Within ωB97X-D3(BJ), the gas-phase protolysis Mo(CH2CHCH2)Cp(CO)2 + CH3OH → Mo(CH3O)Cp(CO)2 + CH3CHCH2 is found to have a d(Mo-C) for the reacting bond of reactant 1 of 2.20 Å, a Mayer bond index for the Mo-C bond that reacts in the first reactant of 1.98, a Hirshfeld stockholder charge of the first reactant's molybdenum atom of 0.38 e, an internuclear distance of the reacting H–O bond in the second reactant of 0.96 Å and a H–O Mayer bond order in the second reactant (reacting bond) of 0.98.

Within transition-state theory on r2SCAN+rVV10, the reaction MoCp2H2 → MoH2(C5H5)* + C5H5* (MoCp2H2 = bis(cyclopentadienyl)dihydridomolybdenum) at a full inhibitor layer of acetic acid (bound by AcOH → C2H3O2* + ½ H2; 5.6 per nm²) on clean TiN(100) (1.78 nm² supercell, gas pressure 10 Pa) (remark: not checked against measurements; from a constrained structure, not a true saddle; the final products' energy is unknown; with estimated vibrations) is found to have a log10 of the site-normalized net reaction rate in s⁻¹ at 150 °C, with competing channels neglected of -52.0, a log10 of the site-normalized net reaction rate in s⁻¹ at 250 °C, with competing channels neglected of -42.2 and a log10 of the site-normalized net reaction rate in s⁻¹ at 350 °C, with competing channels neglected of -35.6.

Within rev-vdW-DF2, the band of the antisymmetric Si-N stretch of NH bonded to two Si (one mode per cell) at the reacting site after the step N-H* + SiMe3(NMe2) → N-SiMe3* + HNMe2 on α-cristobalite SiO2(101) at a coverage of 4.9 NH2 nm⁻² (slab model with a cell area of 1.6 nm²) (remark: such values missed their lab check in r2SCAN+rVV10; one of several forms of this termination; the product may have lower forms) is found to have a ν̃_harm of 933 cm⁻¹.

HF adsorbed on amorphous HfO2 (F: 6.7 nm⁻²) (coverage 0.84 per nm², reacted: split into F (on Hf) and H (on O), 1 F-H bond opened) was studied in r2SCAN+rVV10 (remark: not checked against measurements; one small patch, and a learned potential made the glass; the surface is metastable, as it has a lower form; other products may be lower), where its reactive adsorption energy from the gas (negative if exothermic) equals -1.53 eV.

Within a mean-field microkinetic model on optB88-vdW//rev-vdW-DF2 (worse than guessing on published processes), thermal ALD of ruthenium on Ru(0001) with RuH2(PF3)4 as the precursor, followed by O2 and then H2 (doses: 10 Pa for 2 s then 100 Pa for 10 s then 100 Pa for 10 s, with 5 s purges) (remark: this model missed its lab check; unlimited, CVD-like growth from an endless supply of gas, with solid RuO2 favoured; not yet steady) is found to have a net GPC (Ru, 100 °C) of 0.20 atoms/nm².

Within ωB97X-D3(BJ), the product complex of the gas-phase reaction Si(OCH3)3(CH2CH2CH3) + Si(NH2)4 → Si(NH2)3(NHSi(OCH3)2(CH2CH2CH3)) + CH3OH (singlet; second reactant: a molecular model of an amino group; surface modeled: silicon nitride) is found to have a H–O separation for the bond created by the reaction of 0.98 Å and a Mayer bond index of the H-O bond that the reaction creates of 0.94.

Within r2SCAN+rVV10//rev-vdW-DF2, CH2 on Al/Co-terminated CoAl(110) (remark: the same calculation in rev-vdW-DF2 missed its lab check; the slab's lower magnetic state isn't used) is found to have a formation energy ΔEf with respect to gaseous CH4 and H2 of 0.69 eV.

Within harmonic transition-state theory on optB88-vdW//rev-vdW-DF2, dissociation of adsorbed CH3OH into CH2OH* and H* on Si-terminated t-WSi2(112) (tetragonal) (remark: the same calculation in rev-vdW-DF2 missed its lab check on barriers) is found to have a log10(k1/s⁻¹), forward step, T = 200 °C of -2.0, a log10(k1/s⁻¹), forward step, T = 300 °C of 0.6, a log10(k1/s⁻¹), forward step, T = 400 °C of 2.4, a log₁₀(k_−1/s⁻¹), reverse step, per site with θ = 1 for each reacting adsorbate, T = 300 °C of -4.2 and a log10 of the fraction of gas-phase collisions with the surface that lead to reaction at 300 °C of -9.8.

The reaction SiH2CH3* → SiH* + CH4(g) (elimination from an adsorbed fragment; the group's CH3 leaves with one of its own H atoms) at the two atoms of one dimer (Ge-SiH2CH3 and Ge-H) on otherwise H-saturated Ge(001)(2×1) (2.56 nm² simulation cell) was studied in RPBE//r2SCAN+rVV10 (remark: not checked against measurements), where its reaction energy with products at infinite separation equals 1.37 eV, its reaction energy, final state = products on the surface before desorption equals 1.51 eV and its energy required to desorb the gaseous product equals -0.14 eV.

Within DFT-HSE06, O vacancy in low-density a-InGaZnO4 (density 5.53 g/cm³) (168-atom cell, configuration 3) (remark: a learned potential made the glass; not checked against measurements; corrected for the glass's own relaxation) is found to have a percolation threshold energy for long-range hopping above the most stable site, charge state +2 of 1.26 eV.

HfO2 in the monoclinic P21/c phase with cation-site fractions of 6.25% Y and 6.25% Gd and a compensating O-site vacancy fraction of 3.12% (fully relaxed, single Hf28Y2Gd2O62 SQS) was studied in DFT-HSE06 (remark: not checked against measurements), where its smallest of the three pseudocubic lattice parameters equals 5.175 Å, its intermediate pseudo-cubic cell parameter equals 5.204 Å and its long-axis lattice parameter of the pseudocubic cell equals 5.331 Å.

Within r2SCAN+rVV10, an Al atom (bonded to 2 O and 2 C; one of 2 alike) of gaseous isopropoxodimethylaluminium dimer ([AlMe2(OiPr)]2) (isolated-molecule calculation) is found to have an Al-O bond distance of 1.85 Å and an Al-C bond distance of 1.96 Å.

Within DFT-HSE06, a nearest-neighbor N_Si–B_Si pair in diamond cubic silicon (charge -1, spin 1/2, about C3v symmetry, nucleus: Si with 4 Si at 2.35 to 2.36 Å, 8.13 Å from the atom with the most spin, mean of 3 alike) (remark: sensitive to the k-mesh) is found to have a spin density integrated over the atom's Voronoi cell of 0.004 electrons, a net s-electron spin within the atom's projector augmented-wave sphere of 0.001 electrons and a site-projected net spin of p character (PAW sphere) of 0.001 electrons.

The point defect Cu_Zr in monoclinic zirconia (charge +2, spin 3/2, about C1 symmetry, nucleus: Zr with 7 O at 2.04 to 2.36 Å, 2.36 Å from the atom with the most spin) was studied in DD-PBE0 on HSE06 geometries (remark: not checked against measurements; a lower, rearranged state exists; the ground state is unsure), where its e²qQ/h (⁹¹Zr) equals -35.9 MHz.

An O atom (neighbours Zn at 1.82 Å (which has 3 O), Zn at 1.91 Å (4 O), In at 2.06 Å (5 O); 3.4 Å from the defect) at an O vacancy (charge +1; the missing O was bonded to 1 In and 3 Zn; nearest metals Zn at 1.9 Å, In at 1.9 Å, Zn at 2.3 Å, Zn at 2.5 Å and Zn at 3.5 Å) in amorphous oxide with a metal composition of In:Ga:Zn = 1:1:2 was studied in HSE06 on r2SCAN geometries (remark: a learned potential made the glass; this form is never the stable one in HSE06), where its s-channel spin population in the atom's projector augmented-wave sphere equals 0.005 electrons and its spin-up minus spin-down p occupancy of the atom's PAW sphere equals 0.075 electrons.

Within DFT-PBEsol, H at the Σ5 symmetric tilt grain boundary on the (210) plane with [001] tilt axis in fcc Cu (solute coverage of one atom per 0.86 nm²) (remark: the same calculation in r2SCAN missed its lab check) is found to have a solute binding energy at the most stable site relative to an interstitial site in bulk Cu, negative if bound of -0.26 eV.

Within DLPNO-CCSD(T)/CBS//B3LYP-D4 plus ωB97M-V/SMD solvation with no outer waters and a literature proton hydration energy, the formation of [GeCl(OH)4]⁻ from [GeCl(OH)3] and H2O in aqueous solution with release of H⁺ (remark: the same calculation in ωB97M-V/SMD missed its lab check; the method's mean absolute error on like measurements is 4.4 log units) is found to have a negative base-10 logarithm of the acid dissociation constant at 25 °C of 6.5.

Within optB88-vdW//rev-vdW-DF2, the breakup of surface-bound CH3I into surface-bound CH3 and I fragments on (021)-oriented, Si-terminated C49 TiSi2 (crystal axes chosen so that a < c < b) (remark: not checked against measurements) is found to have a ΔE_rxn (species adsorbed separately) of -1.99 eV.

The (01-12) surface of AlN in P63mc (wurtzite structure, 18.3 Å slab, with a stepped cut in a cell of 6.21 × 7.96 Å at 67°, on one of the slab's two faces, for the Al atom 1.30 Å below the outermost atom) was studied in DFT-r2SCAN (remark: may depend on the slab's thickness), where its Bader effective charge Q equals 2.39 e and its nearest Al–N separation equals 1.992 Å.

amorphous SiOₓ with x = 1.75 was studied in DD-PBE0 on r2SCAN+rVV10 cells (remark: the glass is a bond-switching model), where its computed HOMO-LUMO gap, band tails counted equals 8.06 eV.

A surface Mg atom (bonded to 5 O, and to F of the adsorbate; level with the adsorbate-free surface's top heavy atom) beside reacted F2 (split into 2 × F (on Mg)) on clean MgO(100) (adsorbed at a surface density of 0.71 × 10¹⁴ per cm²) was studied in r2SCAN ΔSCF on r2SCAN+rVV10 geometries (remark: its lab check passed, but had no case like this; other products may be lower), where its Mg 2p3/2 BE shift from the substrate signal equals 1.07 eV, its initial-state Mg 2p3/2 chemical shift referenced to the substrate signal equals 0.71 eV and its core-hole screening contribution to the Mg 2p3/2 BE shift relative to the substrate signal equals 0.36 eV.

Within ωB97M-V//ωB97X-D3(BJ), the gas-phase dissociation SnHF2⁺ → SnHF + F⁺ (remark: not checked against measurements) is found to have a reaction energy for dissociation at 0 K of 11.99 eV.

P substituting for Al at the (211) twin boundary in θ-CuAl2 (substituting for Al 1.7 Å from the boundary plane, one solute atom per 0.74 nm²) was studied in DFT-r2SCAN (remark: not checked against measurements), where its energy change on moving the solute from a substitutional site in bulk CuAl2 to the segregation site equals 0.04 eV.

Within DFT-PBEsol, MoSi2 in I4/mmm (C11b structure, in uniaxial strain normal to (110), lateral lattice held) is found to have a true tensile stress σ at ε = 1.2% of 5.39 GPa, a true tensile stress σ at ε = 3% of 12.6 GPa, a true tensile stress σ at ε = 6% of 22.3 GPa and a true tensile stress σ at ε = 9% of 29.6 GPa.

Within LAK on r2SCAN geometries, an O atom (bonded to 2 In and 1 Zn at 2.00 to 2.14 Å) in indium zinc oxide (amorphous, 1 In per 1 Zn) (defect-free quenched configuration #4) (remark: such values missed their lab check; a learned potential made the glass) is found to have a ¹⁷O quadrupolar coupling constant C_Q of 4.36 MHz.

gaseous TaFCl2⁻ (doublet, anion of: dichlorofluorotantalum) was studied in PBE0-D3(BJ)//ωB97X-D3(BJ), where its ΔE_elec (quartet − doublet) equals 0.07 eV.

Within optB88-vdW//rev-vdW-DF2, AlF* + * → Al* + F* on W(110), with * a surface site (remark: the same calculation in rev-vdW-DF2 missed its lab check) is found to have an activation barrier relative to the adsorbed reactant of 1.11 eV and an Ea,app (from the gas-phase reactant) of -1.46 eV.

the reaction MoO2(NH2)Br2* → MoO2(HBr)(NH)Br* on Mo/N-terminated β-Mo2N(001) was studied in RPBE//rev-vdW-DF2 (remark: this method puts whole depositions too far uphill), where its ΔE_rxn (species adsorbed separately) equals 1.54 eV.

Within ωB97X-D3(BJ), gaseous ReMe3⁻ (quartet, anion of: trimethylrhenium) is found to have a Hirshfeld atomic charge of Re of 0.03 e, a lowest net Hirshfeld charge of an individual CH₃ ligand of -0.39 e, a maximum Hirshfeld charge on a single methyl ligand of -0.31 e, an integrated spin density on the Re atom (Hirshfeld partitioning) of 2.74, a minimum stockholder (Hirshfeld) spin population summed over the atoms of one methyl ligand of 0.08 and a highest Hirshfeld spin population among the methyl ligands of 0.09.

the gas-phase dissociative electron attachment e⁻ + MgI(NH2) → Mg(NH2)⁻ + I was studied in r2SCAN-D4//ωB97X-D3(BJ) (remark: not checked against measurements), where its 0 K thermochemical limit for the reaction equals 2.55 eV.

Within RPBE, L12 ScIr3 (remark: not checked against measurements) is found to have an areal ballistic conductance for transport normal to the (001) plane of 1.18 ×10¹⁵ S/m², an areal ballistic conductance for transport normal to the (110) plane of 1.18 ×10¹⁵ S/m², an areal ballistic conductance for transport normal to the (111) plane of 1.18 ×10¹⁵ S/m² and an average Sharvin conductance per unit area over all plane orientations of 1.18 ×10¹⁵ S/m².

ZrO2 with the monoclinic P21/c structure and dual cation substitution by Zn (3.12%) and W (3.12%) (fully relaxed, single Zr30ZnWO64 SQS) was studied in DFT-HSE06 (remark: not checked against measurements), where its mean optical dielectric constant equals 4.55.